First-principles data

Q: What does MACE-MPA-0 (machine-learned potential) give for Zn substituting for Cu (next to 3 Cu and 3 Si) in Ca2Cu4SiGe (P-3m1) (1 in 16)?
A: The substitution energy is 0.18 eV.

Q: What does r2SCAN meta-GGA give for Zr2Ta2NbFe (#12)?
A: The calculated band-gap energy is 0.00 eV.

Task: estimate the DFT (PBEsol) result for Be_Ge in Cu2GeTe3 (#8) (1 in 5).
Answer: density of states within about 0.4 eV of the Fermi energy 0.294 states/eV per atom

Q: What does r2SCAN+rVV10 give for LaY6LuSi8 (#8)?
A: The density of states within about 0.4 eV of the Fermi energy is 0.571 states/eV per atom.

Task: estimate the HSE06 hybrid DFT result for the (001) surface plane of MgIn4Ga4 (#139) (4.7 Å film).
Answer: ionization energy 4.41 eV

Q: What does r2SCAN meta-GGA give for the (110) surface plane of Zr2NbRh (#123) (7.0 Å film)?
A: The workfunction is 4.18 eV.

Task: estimate the DFT-LDA result for the (100) surface plane of YAgSSe (#4) (12.5 Å film).
Answer: calculated smallest direct gap 1.474 eV

Q: What does optPBE-vdW give for ScTi2Fe3 (P4/mmm)?
A: The density of states within about 0.2 eV of the Fermi energy is 0.625 states/eV per atom.

Q: What does r2SCAN meta-GGA give for Hf3NbC4 (#65)?
A: The cell length a is 6.504 angstrom, the lattice parameter b is 9.182 angstrom and the lattice constant c is 3.250 angstrom.

Task: estimate the HSE12s result for the (100) surface of Al2MoO6 (P42/mnm) (6.7 Å film).
Answer: E_vac − E_CBM 6.44 eV

Task: estimate the r2SCAN meta-GGA result for the (010) surface plane of Ca2In (#62) (5.3 Å film) (remark: doubtful: it includes the strain energy of another functional's geometry).
Answer: specific surface energy 0.58 J/m²

Task: estimate the DFT (PBEsol) result for the (11-20) surface plane of 2H-Au (5.7 Å film) (remark: doubtful).
Answer: density of states within about 0.2 eV of the Fermi energy 0.472 states/eV per atom

Q: What does r2SCAN meta-GGA give for an atomically thin sheet of Sr2CaI6?
A: The E_vac − E_CBM is 2.53 eV.

Task: estimate the DFT-LDA result for ZrFeRhGa (#216).
Answer: density of states within about 0.2 eV of the Fermi energy 0.183 states/eV per atom and Fermi-surface average of v_F 2.848 10⁵ m/s

Task: estimate the r2SCAN meta-GGA result for Y_Ta^0 in YTaO4 (#31) (24-atom cell).
Answer: total magnetic moment per cell 2 μB and highest spin moment of any atom 0.561 μB

Q: What does HISS give for Hf_Sc in MgSc2Co (#123) (1 in 16) (remark: doubtful: the average over energy may be far from the value at the Fermi level itself, and can even change the other way)?
A: The density of states within about 0.4 eV of the Fermi energy is 0.271 states/eV per atom and the spin polarisation in the vicinity of the Fermi level is 66.22 %.